Computed values

Si₂VMo₂N₅ (No. 160) (+1.5% [0001] uniaxial strain, lateral dimensions fixed) was studied in PBEsol, where its mean nearest-neighbour distance equals 1.984 Å, its minimum distance from V to its nearest neighbors equals 2.068 Å and its largest V–ligand distance in the first coordination shell equals 2.248 Å.
Within PBEsol, CoPdSi₂ (No. 4) (+2% (001) biaxial strain, out-of-plane dimension fixed) is found to have a mean nearest-neighbour distance of 2.396 Å, a minimum distance from Co to its nearest neighbors of 2.365 Å and a largest Co–ligand distance in the first coordination shell of 2.922 Å.
Within r2SCAN+D3(BJ), ordered In₀.₁₂₅Ga₀.₈₇₅Se (No. 156) (shear strain of +2.4% between the [1-100] and [0001] directions) is found to have a mean nearest-neighbour distance of 2.468 Å, a minimum distance from In to its nearest neighbors of 2.591 Å and a largest In–ligand distance in the first coordination shell of 2.606 Å.
Within PBE, Mg₂YVO₆ (No. 9) (at the lattice parameters of Mg₂InVO₆) is found to have a mean nearest-neighbour distance of 1.900 Å and an avg. NN distance at the Y site (4 neighbors) of 2.148 Å.
Within PBEsol, R8 Ge (-2.25% (11-20) biaxial strain, out-of-plane dimension fixed) is found to have a mean nearest-neighbour distance of 2.451 Å, a minimum distance from Ge to its nearest neighbors of 2.445 Å and a largest Ge–ligand distance in the first coordination shell of 2.513 Å.
Within PBEsol, hcp Cd (+2.25% [11-20] uniaxial strain, lateral dimensions fixed) is found to have a mean nearest-neighbour distance of 3.029 Å, a minimum distance from Cd to its nearest neighbors of 3.029 Å and a largest Cd–ligand distance in the first coordination shell of 3.191 Å.
ScBN₂ (No. 59) (at the lattice parameters of InBN₂) was studied in PBE, where its mean nearest-neighbour distance equals 1.632 Å and its avg. NN distance at the Sc site (3 neighbors) equals 2.016 Å.
Within PBEsol, KInTe₂ (No. 140) (at the lattice parameters of TlInTe₂) is found to have a mean nearest-neighbour distance of 2.999 Å and an avg. NN distance at the K site (10 neighbors) of 3.558 Å.
orthorhombic NiGe (No. 62) (shear strain of +2.25% between the [010] and [001] directions) was studied in LDA, where its mean nearest-neighbour distance equals 2.303 Å, its minimum distance from Ni to its nearest neighbors equals 2.303 Å and its largest Ni–ligand distance in the first coordination shell equals 2.801 Å.
Within PBEsol, Pd₂MnNiO₄ (No. 10) (at the lattice parameters of Pd₂CoNiO₄) is found to have a mean nearest-neighbour distance of 1.911 Å and an avg. NN distance at the Mn site (6 neighbors) of 1.894 Å.
Within PBE, TiTaC2 (R-3m) (on the lattice of ZrTaC2) is found to have a mean nearest-neighbour distance of 2.277 Å and an avg. NN distance at the Ti site (6 neighbors) of 2.293 Å.
Within PBEsol, ScIn₂GaN₄ (No. 8) (-1.5% (001) biaxial strain, out-of-plane dimension fixed) is found to have a mean nearest-neighbour distance of 2.017 Å, a minimum distance from Sc to its nearest neighbors of 2.035 Å and a largest Sc–ligand distance in the first coordination shell of 2.113 Å.